Computed values

Compound & Symmetry & System & Method & Remark & Result \\
\hline
CoSi & P213 & free-standing 1.35 nm diameter [110] nanowire, 84 atoms per repeat, as Co42Si42 & RPBE on rescaled r²SCAN geometries & - & density of states at the Fermi level 0.564 states/(eV atom) \\
zinc oxide & - & Cu_{Zn}-S_{O} complex, charge 0, spin 1/2, about Cs symmetry, nucleus: Zn with 3 O at 1.96 Å and 1 S at 2.25 Å, 3.66 Å from the atom with the most spin, mean of 2 alike & PBEsol on HSE06 geometries & the isotropic part lacks core polarization & isotropic ⁶⁷Zn hyperfine coupling a -1.21 MHz; axial ⁶⁷Zn hyperfine coupling b (A∥ = a + 2b) -0.55 MHz \\
addition of one electron and one H⁺ to [TiOCl(H2O)4]⁺ to give [TiCl(OH)(H2O)4]⁺ in aqueous solution & - & - & r²SCAN-D4/SMD//B3LYP-D4 with no outer waters & the same calculation in ωB97M-V/SMD missed its lab check; the method's mean absolute error on like measurements is 0.26 V & standard reduction potential vs SHE -0.26 V \\
bare Mo(110) & - & F atom (in C4F4; bonded to C, and to Mo of the surface; one of 2 alike) of reacted hexafluorobutadiene (split into C4F4 (on Mo) and 2 × F (on Mo)), coverage 0.89 per nm² & PBEsol ΔSCF on r²SCAN+rVV10 geometries & not checked against measurements; other products may be lower & core-level F 1s binding-energy shift (relative to F bonded to C in gaseous C4F6, F-C 1.31 Å, after adding the adsorbate-free surface's work function) -4.71 eV \\
ordered Ga0.25Al0.75P & P-43m & Sb_{Ga}, alloy with an ordered atomic arrangement & r2SCAN & - & unpaired electrons (charge +2) 0.0; unpaired electrons (charge +1) 1; unpaired electrons (charge 0) 0.0; local moment on the Sb atom (charge +1, in its PAW sphere) 0.10 μB \\
niobium & Im-3m & tensile loading in the [111] direction, uniaxial stress state & r2SCAN & past the first instability in r2SCAN & lowest phonon frequency (over a small supercell's wavevectors without the translations, negative if imaginary, at 30% tensile strain) 1.19 THz; lowest phonon frequency (over a small supercell's wavevectors without the translations, negative if imaginary, at 32.5% tensile strain) -0.66 THz \\
MeCp-precovered Ir(111) (1.9 ligands/nm²) with adsorbed (CH3)3CNH2 & - & 1.61 nm² surface supercell & optB88-vdW//rev-vdW-DF2 & the same calculation in rev-vdW-DF2 missed its lab check on clean surfaces; the clean surface's cell may differ in width & change in adsorption energy from the clean surface (positive if weaker) 0.20 eV \\
non-crystalline In–Ga–Zn oxide with [In]:[Ga]:[Zn] = 1:1:2 & - & O atom (bonded to 2 In, 1 Ga and 1 Zn; 2.96 Å from the defect) at an O vacancy holding two H (charge 0; as two H on metals; the missing O was bonded to 1 In, 1 Ga and 2 Zn; nearest metals In at 2.1 Å, Zn at 2.1 Å, Zn at 2.1 Å, Ga at 2.5 Å and Zn at 3.4 Å) & HSE06 on r²SCAN geometries & such values missed their lab check; a learned potential made the glass; the sign means little, as η is near 1 & quadrupole coupling C_Q of ¹⁷O 2.45 MHz \\
amorphous gallium zinc oxide with an atomic Ga:Zn ratio of 1:2 & - & O atom (bonded to 1 Ga and 3 Zn; to 1 Ga and 2 Zn without the defect; 3.55 Å from the defect) at an O vacancy (charge +2; the missing O was bonded to 1 Ga and 2 Zn; nearest metals Zn at 1.9 Å, Ga at 2.2 Å, Zn at 2.6 Å, Ga at 3.2 Å and Ga at 3.9 Å) & LAK on r²SCAN geometries & such values missed their lab check; a learned potential made the glass; includes a lasting rearrangement of the glass & quadrupole coupling C_Q of ¹⁷O 2.90 MHz \\
non-crystalline In–Ga–Zn oxide with [In]:[Ga]:[Zn] = 5:1:6 & - & In atom (bonded to 5 O; 2.68 Å from the defect) at two interstitial H from a split H2 (charge 0; as one H on metal and a hydroxyl; the metals nearest to either H are Zn at 1.7 Å, Zn at 1.8 Å, In at 2.7 Å, Zn at 2.7 Å and Zn at 2.7 Å) & LAK on r²SCAN geometries & such values missed their lab check, which had only other elements; a learned potential made the glass & quadrupole coupling C_Q of ¹¹⁵In -185 MHz \\
zirconium diboride & P6/mmm & AlB2-type, uniaxial tension along [0001], other stress components relaxed & r2SCAN & - & strain energy (at 1% tensile strain) 1.2 meV/atom; strain energy (at 2.5% tensile strain) 7.6 meV/atom; strain energy (at 5% tensile strain) 29.5 meV/atom; strain energy (at 7.5% tensile strain) 63.7 meV/atom; strain energy (at 10% tensile strain) 108.7 meV/atom; strain energy (at 12.5% tensile strain) 162.7 meV/atom \\
pristine (010) facet of Pnma NiSi (smallest lattice constant b) & - & surface Ni atom (bonded to 4 Si, and to I of the adsorbate; 0.1 Å above the adsorbate-free surface's top heavy atom; one of 2 alike) beside intact adsorbed SiI4, surface coverage 0.89 nm⁻² & r²SCAN+rVV10 & the thin slab distorts; the surface is metastable, as it has a lower form; partly dissociated, with a bond stretched by over 18%; at best metastable, as a reacted form is lower & shortest bond length Ni-Si 2.22 Å; longest bond length Ni-Si 2.35 Å; bond length Ni-I (to the adsorbate) 2.60 Å \\